DFT results

crystal; symmetry; system; method; result
BaPtSi; P213; -; r²SCAN; "surface energy of the lowest termination of the easiest face 0.74 J/m²; work function of the lowest termination of the easiest face 2.06 eV"
W4CoSi2; Cmmm; element: Si; r²SCAN; "surface energy of the lowest termination of the easiest face 1.11 J/m²; work function of the lowest termination of the easiest face 4.82 eV; share of Si in the easiest face as seen from above 60 %"
CsRh4Zn2As2; P4/mmm; -; r2SCAN+rVV10; "surface energy of the lowest termination of the easiest face 0.02 J/m²; work function of the lowest termination of the easiest face 2.09 eV"
La2GaN2; P21/m; -; r²SCAN; "surface energy of the lowest termination of the easiest face 0.62 J/m²; work function of the lowest termination of the easiest face 2.28 eV"